{"formula": "substrate-free ZrO2 film 6 cation layers thick, cut parallel to the (101) plane of the tetragonal P42/nmc crystal", "case": "indexed on a 3.6 × 3.6 × 5.2 Å cell, with 2 H2O taken up on each face, doped with 2 Y for Zr and 1 O vacancy per 45 Å² cell, dopants in the second cation layer", "xc": "r2SCAN on r2SCAN+rVV10 geometries", "remark": "the same calculation in r2SCAN+rVV10 missed its lab check; includes a lasting rearrangement of the host", "segregation energy relative to the middle of the film (negative = favorable) [eV per Y]": -0.252}
{"formula": "slab model of the orthorhombic Pca21 HfO2 (111) surface (free-standing, 6 cation layers)", "case": "polar c axis, 1 OH⁻ and 1 H⁺ on the positive and negative faces respectively, doping 2 Y_Hf and 1 O vacancy per 45 Å², dopants at the negative-face surface cation layer", "xc": "PBEsol on r2SCAN+rVV10 geometries", "remark": "the same calculation in r2SCAN+rVV10 missed its lab check; includes a lasting rearrangement of the host", "segregation energy relative to the middle of the film (negative = favorable) [eV per Y]": -0.770}
{"formula": "substrate-free Hf0.5Zr0.5O2 film 6 cation layers thick, cut parallel to the (101) plane of the tetragonal P42/nmc crystal", "case": "indexed on a 3.6 × 3.6 × 5.2 Å cell, Hf and Zr in alternate planes, 1×2 cell, bare, doped with 2 Y for Hf and 1 O vacancy per 90 Å² cell, dopants in the outermost cation layer at the face with the lower vacuum level before doping", "xc": "LDA on r2SCAN+rVV10 geometries", "remark": "the same calculation in r2SCAN+rVV10 missed its lab check; the doped film is only metastable", "segregation energy relative to the middle of the film (negative = favorable) [eV per Y]": -0.783}